Simulation summary

## barium lead gallium fluoride BaPbGaF₇ (space group C2/m)
r2SCAN results
computed smallest direct gap: 6.11 eV

## GaAs with 50% GaP, doped with 10^18.25 cm⁻³ Zn, grown at 600 °C with anion share 0.57 and 10^−1 bar of hydrogen, annealed at 550 °C
HSE (33% exact exchange) defect energies in mass action results
log₁₀ of the valence-band hole concentration in cm⁻³: 18.12
compensating charge density (log10 of the value in cm⁻³): 13.12
log₁₀ of the solubility C_sol in cm⁻³: 18.97
solute supersaturation Δμ: -0.257 eV

## threefold vacancy in HfO2 at Δμ(O) = −1.9 eV
HSE06 results
first-electron trap depth: 2.10 eV
E_rel (first electron): 1.28 eV
effective U: 0.515 eV
binding energy: 0.000 eV

## Al1 Cu1 Se1 Te1 (space group I2₁2₁2₁)
r2SCAN+D4 results
atomic volume: 24.1 Å³/atom